At the PBE0-D3(BJ) level, gaseous TeMeCl shows a d(Te-C), centre to ligand of 2.126 Å, a d(Te-Cl), centre to ligand of 2.338 Å, a central Te atomic charge from intrinsic atomic orbitals of 0.45 e and a QTAIM atomic charge q(Te) at the central atom of 0.66 e.
According to ωB97X-D3(BJ), gaseous TeEtF⁻ (doublet, anion of: ethylfluorotellurium) has a central atom–ligand distance d(Te–C) of 2.139 Å, a distance between the tellurium and fluorine atoms of 2.318 Å and a bond angle ∠(C–Te–F) of 78 °.
At the ωB97X-D3(BJ) level, gaseous TeMe(NCO) (name: (isocyanato)(methyl)tellurium) shows a central atom–ligand distance d(Te–C) of 2.112 Å, a distance between the tellurium and nitrogen atoms of 2.014 Å and a bond angle ∠(C–Te–N) of 92 °.
At the ωB97X-D3(BJ) level, gaseous TeMeBr⁻ (doublet, anion of: bromo(methyl)tellurium) shows a distance between the tellurium and carbon atoms of 2.137 Å, a distance between the tellurium and bromine atoms of 3.041 Å and a bond angle ∠(Br–Te–C) of 81 °.
According to ωB97X-D3(BJ), gaseous Te(iPr) (name: isopropyltellurium) (remark: a structure keeps a stray imaginary mode) has a central atom–ligand distance d(Te–C) of 2.147 Å.
At the ωB97X-D3(BJ) level, gaseous Te(iPr)F (name: fluoro(isopropyl)tellurium) shows a central atom–ligand distance d(Te–C) of 2.126 Å, a distance between the tellurium and fluorine atoms of 1.922 Å and a bond angle ∠(C–Te–F) of 94 °.
At the PBE0-D3(BJ) level, gaseous TeMe(OSiMe3) shows a d(Te-C), centre to ligand of 2.125 Å, a d(Te-O), centre to ligand of 1.957 Å, a central Te atomic charge from intrinsic atomic orbitals of 0.59 e and a QTAIM atomic charge q(Te) at the central atom of 0.79 e.
At the ωB97X-D3(BJ) level, gaseous Te(CF3)2 (name: bis(trifluoromethyl)tellurium) shows a central atom–ligand distance d(Te–C) of 2.160 Å and a C-Te-C bond angle of 93 °.
According to ωB97X-D3(BJ), gaseous TeMe(SH) (name: methyl(sulfanyl)tellurium) has a distance between the tellurium and carbon atoms of 2.127 Å, a distance between the tellurium and sulfur atoms of 2.361 Å and a bond angle ∠(C–Te–S) of 97 °.
At the ωB97X-D3(BJ) level, gaseous Te(iPr)F⁺ (doublet, cation of: fluoro(isopropyl)tellurium) shows a central atom–ligand distance d(Te–C) of 2.117 Å, a distance between the tellurium and fluorine atoms of 1.856 Å and a bond angle ∠(C–Te–F) of 94 °.
According to ωB97X-D3(BJ), gaseous TeMe(SMe)⁺ (doublet, cation of: (methanethiolato)(methyl)tellurium) has a central atom–ligand distance d(Te–C) of 2.110 Å, a distance between the tellurium and sulfur atoms of 2.292 Å and a bond angle ∠(C–Te–S) of 94 °.
According to ωB97X-D3(BJ), gaseous TeMe(SH)⁺ (doublet, cation of: methyl(sulfanyl)tellurium) has a distance between the tellurium and carbon atoms of 2.107 Å, a distance between the tellurium and sulfur atoms of 2.304 Å and a bond angle ∠(C–Te–S) of 94 °.